Simulation summary

Task: estimate the r2SCAN molecular dynamics result for the recoil ejection of SiF2 from the surface of initially bare β-Si3N4(10-10), then modified (added HF: 6.8 per nm²) (kick along the outward normal to the group SiF2 as a whole, which has 2 Si-N bonds to the surface and whose Si lies 2.26 Å below the highest atom, 1.32 nm² cell at 0 K, one trajectory after a recoil of 13.9 eV).
Answer: E_kin,⊥(SiF2) at t = 8.44 fs 11.66 eV, E_kin,⊥(SiF2) at t = 17.39 fs 8.00 eV, E_kin,⊥(SiF2) at t = 30.89 fs 3.71 eV, E_kin,⊥(SiF2) at t = 50.39 fs 1.15 eV, E_kin,⊥(SiF2) at t = 80.39 fs 0.85 eV and E_kin,⊥(SiF2) at t = 113.39 fs 0.84 eV